Relaxed structures from a DFT study of these cases:
- a 2-atom Zn cluster on Cu(111)
- a single Zn adatom on Cu(111)
- a 3-atom Zn cluster on Cu(111)
- a 4-atom Zn cluster on Cu(111)
- a 5-atom Zn cluster on Cu(111)
- a 6-atom Zn cluster on Cu(111)

They can include metastable forms and reference structures, such as a clean host or a free molecule. Learned potentials proposed many of the starting structures, and made any amorphous part.

A slab (Cu64Zn6), relaxed in r2SCAN+rVV10 with the first 32 atoms held:
70
Lattice="10.0709 0 0 5.0354 8.7217 0 0 0 24.7" pbc="T T F"
Cu 1.259 0.727 2
Cu 3.777 0.727 2
Cu 6.294 0.727 2
Cu 8.812 0.727 2
Cu 2.518 2.907 2
Cu 5.035 2.907 2
Cu 7.553 2.907 2
Cu 10.071 2.907 2
Cu 3.777 5.088 2
Cu 6.294 5.088 2
Cu 8.812 5.088 2
Cu 11.33 5.088 2
Cu 5.035 7.268 2
Cu 7.553 7.268 2
Cu 10.071 7.268 2
Cu 12.589 7.268 2
Cu 2.518 1.454 4.056
Cu 5.035 1.454 4.056
Cu 7.553 1.454 4.056
Cu 10.071 1.454 4.056
Cu 3.777 3.634 4.056
Cu 6.294 3.634 4.056
Cu 8.812 3.634 4.056
Cu 11.33 3.634 4.056
Cu 5.035 5.814 4.056
Cu 7.553 5.814 4.056
Cu 10.071 5.814 4.056
Cu 12.589 5.814 4.056
Cu 6.294 7.995 4.056
Cu 8.812 7.995 4.056
Cu 11.33 7.995 4.056
Cu 13.848 7.995 4.056
Cu 0.012 0.005 6.061
Cu 5.047 0.013 6.125
Cu 1.27 2.198 6.069
Cu 3.782 2.179 6.117
Cu 6.312 2.179 6.116
Cu 8.823 2.198 6.069
Cu 2.522 4.355 6.101
Cu 5.048 4.365 6.086
Cu 7.572 4.356 6.1
Cu 10.083 4.391 6.099
Cu 3.777 6.54 6.08
Cu 6.316 6.54 6.08
Cu 8.826 6.554 6.102
Cu 11.338 6.554 6.101
Cu 7.568 8.719 6.088
Cu 12.596 8.719 6.088
Cu 1.266 0.775 8.063
Cu 8.834 0.775 8.062
Cu 5.049 2.887 8.13
Cu 10.085 2.981 8.106
Cu 3.788 5.049 8.116
Cu 6.311 5.048 8.116
Cu 5.049 7.278 8.08
Cu 3.787 0.726 8.203
Cu 6.311 0.727 8.201
Cu 2.524 2.909 8.175
Cu 7.575 2.908 8.177
Cu 8.815 5.106 8.159
Cu 11.356 5.106 8.159
Cu 7.593 7.267 8.163
Cu 10.084 7.277 8.16
Cu 12.575 7.268 8.161
Zn 2.259 0.066 10.147
Zn 7.835 0.07 10.144
Zn 10.084 1.578 10.072
Zn 3.715 6.36 10.126
Zn 6.37 6.36 10.125
Zn 5.044 8.155 11.301

A slab (Cu64Zn6), relaxed in RPBE with the first 32 atoms held:
70
Lattice="10.3891 0 0 5.1946 8.9972 0 0 0 25.4805" pbc="T T F"
Cu 1.299 0.75 2.063
Cu 3.896 0.75 2.063
Cu 6.493 0.75 2.063
Cu 9.091 0.75 2.063
Cu 2.598 2.999 2.063
Cu 5.194 2.999 2.063
Cu 7.792 2.999 2.063
Cu 10.389 2.999 2.063
Cu 3.896 5.249 2.063
Cu 6.493 5.249 2.063
Cu 9.091 5.249 2.063
Cu 11.688 5.249 2.063
Cu 5.194 7.498 2.063
Cu 7.792 7.498 2.063
Cu 10.389 7.498 2.063
Cu 12.987 7.498 2.063
Cu 2.598 1.5 4.184
Cu 5.194 1.5 4.184
Cu 7.792 1.5 4.184
Cu 10.389 1.5 4.184
Cu 3.896 3.749 4.184
Cu 6.493 3.749 4.184
Cu 9.091 3.749 4.184
Cu 11.688 3.749 4.184
Cu 5.194 5.998 4.184
Cu 7.792 5.998 4.184
Cu 10.389 5.998 4.184
Cu 12.987 5.998 4.184
Cu 6.493 8.248 4.184
Cu 9.091 8.248 4.184
Cu 11.688 8.248 4.184
Cu 14.286 8.248 4.184
Cu 2.593 0.016 6.276
Cu 3.894 2.25 6.278
Cu 11.682 2.25 6.278
Cu 6.481 2.252 6.29
Cu 9.095 2.252 6.29
Cu 5.189 4.494 6.278
Cu 7.788 4.502 6.269
Cu 10.386 4.494 6.278
Cu 12.983 4.497 6.284
Cu 6.474 6.737 6.276
Cu 9.102 6.737 6.276
Cu 11.687 6.747 6.277
Cu 14.278 6.747 6.278
Cu 5.195 8.993 6.269
Cu 10.381 8.993 6.269
Cu 12.983 8.986 6.29
Cu 7.787 7.495 8.305
Cu 1.248 0.765 8.384
Cu 3.939 0.765 8.384
Cu 6.505 0.757 8.377
Cu 9.071 0.757 8.377
Cu 2.594 3.015 8.382
Cu 5.188 2.999 8.409
Cu 7.788 2.979 8.377
Cu 10.389 2.999 8.409
Cu 3.877 5.238 8.382
Cu 6.498 5.198 8.384
Cu 9.078 5.197 8.384
Cu 11.699 5.238 8.382
Cu 5.152 7.528 8.384
Cu 10.423 7.527 8.384
Cu 12.983 7.493 8.409
Zn 2.593 1.576 10.431
Zn 5.124 5.958 10.431
Zn 10.453 5.956 10.431
Zn 7.788 5.883 10.54
Zn 6.392 8.302 10.54
Zn 9.185 8.302 10.54

A slab (Cu64Zn6), relaxed in PBEsol with the first 32 atoms held:
70
Lattice="10.08 0 0 5.04 8.7295 0 0 0 24.7222" pbc="T T F"
Cu 1.26 0.728 2.002
Cu 3.78 0.728 2.002
Cu 6.3 0.728 2.002
Cu 8.82 0.728 2.002
Cu 2.52 2.91 2.002
Cu 5.04 2.91 2.002
Cu 7.56 2.91 2.002
Cu 10.08 2.91 2.002
Cu 3.78 5.093 2.002
Cu 6.3 5.093 2.002
Cu 8.82 5.093 2.002
Cu 11.34 5.093 2.002
Cu 5.04 7.275 2.002
Cu 7.56 7.275 2.002
Cu 10.08 7.275 2.002
Cu 12.6 7.275 2.002
Cu 2.52 1.455 4.06
Cu 5.04 1.455 4.06
Cu 7.56 1.455 4.06
Cu 10.08 1.455 4.06
Cu 3.78 3.637 4.06
Cu 6.3 3.637 4.06
Cu 8.82 3.637 4.06
Cu 11.34 3.637 4.06
Cu 5.04 5.819 4.06
Cu 7.56 5.819 4.06
Cu 10.08 5.819 4.06
Cu 12.6 5.819 4.06
Cu 6.3 8.002 4.06
Cu 8.82 8.002 4.06
Cu 11.34 8.002 4.06
Cu 13.861 8.002 4.06
Cu 0.013 0.007 6.083
Cu 2.533 0.027 6.085
Cu 5.052 0.006 6.084
Cu 1.27 2.195 6.098
Cu 3.795 2.196 6.098
Cu 6.304 2.193 6.119
Cu 8.841 2.194 6.119
Cu 2.532 4.371 6.092
Cu 5.049 4.365 6.098
Cu 7.573 4.371 6.083
Cu 10.097 4.365 6.098
Cu 6.295 6.543 6.086
Cu 8.851 6.543 6.085
Cu 3.785 6.553 6.097
Cu 11.36 6.553 6.098
Cu 12.612 8.726 6.119
Cu 7.576 7.283 8.046
Cu 1.226 0.754 8.13
Cu 3.846 0.755 8.132
Cu 2.535 2.94 8.138
Cu 6.323 5.048 8.13
Cu 8.827 5.048 8.13
Cu 3.775 5.088 8.136
Cu 11.374 5.089 8.138
Cu 5.014 7.315 8.13
Cu 10.138 7.316 8.132
Cu 6.33 0.744 8.153
Cu 8.822 0.743 8.152
Cu 5.048 2.922 8.189
Cu 7.575 2.902 8.152
Cu 10.102 2.922 8.189
Cu 12.615 7.274 8.188
Zn 2.534 1.504 10.084
Zn 5.016 5.804 10.083
Zn 10.13 5.806 10.084
Zn 7.575 5.746 10.194
Zn 6.245 8.05 10.194
Zn 8.907 8.051 10.195

A slab (Cu64Zn6), relaxed in RPBE with the first 32 atoms held:
70
Lattice="10.3891 0 0 5.1946 8.9972 0 0 0 25.4805" pbc="T T F"
Cu 1.299 0.75 2.063
Cu 3.896 0.75 2.063
Cu 6.493 0.75 2.063
Cu 9.091 0.75 2.063
Cu 2.598 2.999 2.063
Cu 5.194 2.999 2.063
Cu 7.792 2.999 2.063
Cu 10.389 2.999 2.063
Cu 3.896 5.249 2.063
Cu 6.493 5.249 2.063
Cu 9.091 5.249 2.063
Cu 11.688 5.249 2.063
Cu 5.194 7.498 2.063
Cu 7.792 7.498 2.063
Cu 10.389 7.498 2.063
Cu 12.987 7.498 2.063
Cu 2.598 1.5 4.184
Cu 5.194 1.5 4.184
Cu 7.792 1.5 4.184
Cu 10.389 1.5 4.184
Cu 3.896 3.749 4.184
Cu 6.493 3.749 4.184
Cu 9.091 3.749 4.184
Cu 11.688 3.749 4.184
Cu 5.194 5.998 4.184
Cu 7.792 5.998 4.184
Cu 10.389 5.998 4.184
Cu 12.987 5.998 4.184
Cu 6.493 8.248 4.184
Cu 9.091 8.248 4.184
Cu 11.688 8.248 4.184
Cu 14.286 8.248 4.184
Cu 12.986 8.985 6.237
Cu 0.007 0 6.268
Cu 2.597 0.022 6.304
Cu 5.187 0 6.268
Cu 3.897 2.251 6.292
Cu 6.484 2.251 6.268
Cu 9.099 2.251 6.267
Cu 11.687 2.251 6.292
Cu 5.201 4.49 6.278
Cu 7.792 4.507 6.262
Cu 10.382 4.49 6.278
Cu 12.986 4.501 6.3
Cu 3.908 6.742 6.285
Cu 11.675 6.742 6.284
Cu 6.492 6.757 6.282
Cu 9.092 6.757 6.282
Cu 6.503 0.72 8.321
Cu 9.081 0.72 8.321
Cu 7.792 3.008 8.338
Cu 1.295 0.757 8.443
Cu 3.9 0.757 8.443
Cu 2.598 2.999 8.395
Cu 5.17 3.013 8.417
Cu 10.415 3.013 8.416
Cu 3.902 5.245 8.396
Cu 11.682 5.245 8.396
Cu 6.485 5.293 8.366
Cu 9.098 5.293 8.366
Cu 12.987 7.449 8.361
Cu 5.192 7.507 8.404
Cu 7.792 7.522 8.366
Cu 10.392 7.507 8.404
Zn 12.986 8.882 10.411
Zn 5.441 1.431 10.484
Zn 10.144 1.43 10.484
Zn 6.414 3.943 10.463
Zn 9.172 3.943 10.463
Zn 7.793 2.093 11.728

A slab (Cu64Zn6), relaxed in PBEsol with the first 32 atoms held:
70
Lattice="10.08 0 0 5.04 8.7295 0 0 0 24.7222" pbc="T T F"
Cu 1.26 0.728 2.002
Cu 3.78 0.728 2.002
Cu 6.3 0.728 2.002
Cu 8.82 0.728 2.002
Cu 2.52 2.91 2.002
Cu 5.04 2.91 2.002
Cu 7.56 2.91 2.002
Cu 10.08 2.91 2.002
Cu 3.78 5.093 2.002
Cu 6.3 5.093 2.002
Cu 8.82 5.093 2.002
Cu 11.34 5.093 2.002
Cu 5.04 7.275 2.002
Cu 7.56 7.275 2.002
Cu 10.08 7.275 2.002
Cu 12.6 7.275 2.002
Cu 2.52 1.455 4.06
Cu 5.04 1.455 4.06
Cu 7.56 1.455 4.06
Cu 10.08 1.455 4.06
Cu 3.78 3.637 4.06
Cu 6.3 3.637 4.06
Cu 8.82 3.637 4.06
Cu 11.34 3.637 4.06
Cu 5.04 5.819 4.06
Cu 7.56 5.819 4.06
Cu 10.08 5.819 4.06
Cu 12.6 5.819 4.06
Cu 6.3 8.002 4.06
Cu 8.82 8.002 4.06
Cu 11.34 8.002 4.06
Cu 13.861 8.002 4.06
Cu 2.522 0.021 6.122
Cu 1.265 2.185 6.112
Cu 3.78 2.185 6.112
Cu 6.292 2.185 6.082
Cu 8.832 2.185 6.083
Cu 2.523 4.368 6.128
Cu 5.048 4.359 6.097
Cu 7.562 4.375 6.077
Cu 10.077 4.359 6.097
Cu 3.798 6.54 6.105
Cu 11.327 6.54 6.104
Cu 6.301 6.561 6.103
Cu 8.823 6.561 6.103
Cu 5.053 8.729 6.087
Cu 10.071 8.728 6.086
Cu 12.602 8.715 6.051
Cu 6.314 0.694 8.066
Cu 8.812 0.694 8.067
Cu 7.564 2.921 8.086
Cu 6.299 5.144 8.12
Cu 8.828 5.143 8.12
Cu 12.604 7.217 8.111
Cu 7.564 7.302 8.132
Cu 1.262 0.735 8.201
Cu 3.786 0.735 8.201
Cu 2.524 2.907 8.166
Cu 5.016 2.924 8.166
Cu 10.112 2.924 8.167
Cu 3.794 5.088 8.168
Cu 11.334 5.088 8.167
Cu 5.039 7.288 8.18
Cu 10.088 7.288 8.177
Zn 5.306 1.393 10.148
Zn 9.823 1.391 10.148
Zn 6.236 3.821 10.128
Zn 8.895 3.82 10.129
Zn 12.601 8.61 10.081
Zn 7.565 2.026 11.302
